Calculations on U2V2O11 (P21/c) with HSE06, of the electrons alone, at long wavelengths yield a birefringence of 0.137 and a refr. index of 1.806. With r2SCAN+rVV10, we obtain for AlHf3N4 (Pm-3m, No. 221) an elastic shear modulus of 144 GPa and an E of 366 GPa. With r2SCAN+rVV10, we obtain for a B_i center in MgHg2Se2S (Cmc2_1, No. 36) a net spin moment change of the simulation cell after inserting one boron atom of 0.00 μB. With r2SCAN+rVV10, we obtain for the (101) surface of CaB2C2 (I4/mcm) a surface formation energy of 1.69 J m-2. Calculations on Ca6HfO8 (Fm-3m, No. 225) with r²SCAN yield a theoretical density of 4.20 g/cm^3, a signed distance to the hull of all other phases (positive above) of 12 meV/atom and a cohesive energy of 6.12 eV/atom. Calculations on Fe3Co4Ge2 (P-3m1, No. 164) with r²SCAN yield an enthalpy of formation of -0.19 eV/atom. With r²SCAN, we obtain for Ca2PO3N (Pnma, No. 62) a volume of 12.3 Å^3/atom. Calculations on Ba2ZnGe2O7 (P-42_1m, No. 113) with the study of doping limits (r2SCAN, against HSE06's band edges) yield an E_CBM − E_pin for n-type doping of 0.23 eV. With r²SCAN, we obtain for a (010)-oriented La3BiO6 surface (C2/c, No. 15) a surface formation energy of 0.39 J m-2. Calculations on a (100)-oriented zircon-type praseodymium vanadate surface with the study of adsorption in HSE06+D4 (starting from r2SCAN's structures) yield a H adsorption energy (HSE06+D4) of -0.213 eV. With r²SCAN, we obtain for Sc6CoNi2 (I4/mcm, No. 140) an elastic shear modulus of 20 GPa and an E of 57 GPa. With r²SCAN, we obtain for a neutral Vac_Te center in Cu2CdSiTe2S2 (C2, No. 5) (in the tellurium-rich limit) a defect formation energy of 2.06 eV.